w-BN (P63mc), +1.6% biaxial strain in the (11-20) plane, other dimensions held by PBEsol => direction-averaged hole mass mh (harmonic mean) 0.685 m₀, strain energy 9.304 meV per atom, mean in-plane normal stress in the tension-positive convention 15.85 GPa
β-tridymite SiO2 (P63/mmc), +3% shear strain between [1-100] and [11-20] by revPBE+D3(BJ) (remark: doubtful) => direction-averaged hole mass mh (harmonic mean) 1.440 m₀
KI (Fm-3m), at 1.5 GPa by LDA => direction-averaged hole mass mh (harmonic mean) 0.758 m₀
HfWO5 (I4mm), pressure: 3 GPa by PBEsol (remark: doubtful) => direction-averaged hole mass mh (harmonic mean) 1.493 m₀
In4AlP5 (R3m) by rev-vdW-DF2 => direction-averaged hole mass mh (harmonic mean) 0.141 m₀
Ga4Te3Se (P3m1) by PBE+D3(BJ) (remark: doubtful: the gap is so narrow that the bands may be inverted) => direction-averaged hole mass mh (harmonic mean) 0.130 m₀
Al2AsP (F-43m) by LAK => direction-averaged hole mass mh (harmonic mean) 0.329 m₀
WMoSSe3 (P3m1), ε_[11-20] = -1%, uniaxial by LDA => direction-averaged hole mass mh (harmonic mean) 0.844 m₀
Mg4HfTiS8 (P2221) by PBEsol+U => direction-averaged hole mass mh (harmonic mean) 0.770 m₀
In4GaAlN6 (P3m1) by RPBE => direction-averaged hole mass mh (harmonic mean) 0.223 m₀
thortveitite (scandium disilicate) by r²SCAN => direction-averaged hole mass mh (harmonic mean) 3.062 m₀
BaSrF4 (Imma) by PBE (remark: doubtful) => direction-averaged hole mass mh (harmonic mean) 4.031 m₀
SnSi2O6 (C222) by PBEsol (remark: doubtful) => direction-averaged hole mass mh (harmonic mean) 1.935 m₀
Rb4TiPtBr12 (P-3m1), under biaxial strain of +1.6% in the (0001) plane by PBEsol (remark: doubtful) => direction-averaged hole mass mh (harmonic mean) 1.347 m₀
CdZn3Se4 (P-43m) by PBEsol => direction-averaged hole mass mh (harmonic mean) 0.202 m₀
TiSi2O6 (C2) by PBE => direction-averaged hole mass mh (harmonic mean) 2.785 m₀